{"formula": "orthorhombic Ca2PF", "sg": "Pmmn", "case": "(010) slab, t_film = 10.6 Å", "xc": "r²SCAN", "surface formation energy [J m-2]": 0.89}
{"formula": "RbGeO6I", "sg": "P312", "case": "(11-20) surface, 10.1 Å film", "xc": "HSE06", "mean nearest-neighbour distance [angstrom]": 1.929, "vertical distance between the film's topmost and bottommost nuclei [angstrom]": 10.18, "minimum interatomic distance [angstrom]": 1.651}
{"formula": "CaCu2Zn9", "sg": "P6/mmm", "case": "Al substituting for Zn (8-fold site), 1 in 27", "xc": "r²SCAN", "substitution energy E_sub [eV]": -0.22}
{"formula": "monoclinic SrCF", "sg": "C2/m", "case": "(010) slab, t_film = 8.1 Å", "xc": "LDA", "calculated band-gap energy [eV]": 3.05}
{"formula": "HfZr5Ru4", "sg": "P4/mmm", "case": "Pt substituting for Ru (site 1 of 2), 25% Pt", "xc": "PBEsol", "density of states N(E) averaged over approximately E_F ± 0.4 eV [states/eV per atom]": 0.704}
{"formula": "Ca2RhIn3", "sg": "P63/mmc", "case": "(10-10) surface, 5.1 Å film", "xc": "HSE06", "density of states N(E) averaged over approximately E_F ± 0.2 eV [states/eV per atom]": 0.766}
{"formula": "Y4In3GaAl8", "sg": "I4/mmm", "xc": "LDA", "remark": "doubtful: it includes the strain energy of another functional's geometry", "formation energy referenced to the P4/mmm phases of YGaAl2 and YInAl2 [meV atom⁻¹]": 3.738}
{"formula": "orthorhombic Pt4ScMgSi2", "sg": "Amm2", "case": "neutral vacancy on the silicon sublattice (V_Si) (9-fold site), 24 atoms per supercell", "xc": "r2SCAN+D3(BJ)-ATM", "density of states N(E) averaged over approximately E_F ± 0.4 eV [states/eV per atom]": 0.329}
{"formula": "tetragonal Cu2BaP2", "sg": "P4/nmm", "case": "neutral hydrogen in an interstitial position (H_i), 30 atoms per supercell", "xc": "r²SCAN", "density of states N(E) averaged over approximately E_F ± 0.4 eV [states/eV per atom]": 0.301}
{"formula": "monoclinic AlGa3B4N8", "sg": "Cm", "case": "neutral gallium antisite on the boron site (Ga_B) (site 2 of 3), 32 atoms per supercell", "xc": "HSE06", "calculated widest DOS gap near the Fermi level E_F [eV]": 3.327, "calculated E_gap (HOMO-LUMO) [eV]": 3.327}
{"formula": "tetragonal ZnYMgCa", "sg": "P4mm", "case": "(110) slab, t_film = 12.6 Å", "xc": "LDA", "remark": "doubtful: it includes the strain energy of another functional's geometry", "surface formation energy [J m-2]": 0.91}
{"formula": "AsS2", "case": "neutral S vacancy (next to 2 As) in a sheet, 30-atom cell", "xc": "PBEsol", "remark": "doubtful", "valence band maximum below the vacuum level [eV]": 5.47}
{"formula": "L12 SnNi3", "sg": "Pm-3m", "case": "tin-site aluminum (Al_Sn), 1 out of 8", "xc": "r²SCAN", "substitution energy E_sub [eV]": -0.91}
{"formula": "In2Al3GaP6", "sg": "Cm", "xc": "GFN1-xTB (tight binding)", "V/N [Å³/atom]": 23.6}
{"formula": "cubic Cs2SiH6", "sg": "Fm-3m", "case": "silicon-site gallium (Ga_Si), 1 out of 8", "xc": "HLE17", "total spin moment per cell [Bohr magnetons]": 0.999, "highest spin moment of any atom [Bohr magnetons]": 0.089}
{"formula": "HfZrTiTe3Se3", "sg": "Cm", "xc": "r2SCAN+D3(BJ)", "density of states N(E) averaged over approximately E_F ± 0.4 eV [states/eV per atom]": 0.273, "formation energy referenced to the Cm phases of HfZrTiTe6 and HfZrTiSe6 [meV atom⁻¹]": 1.641}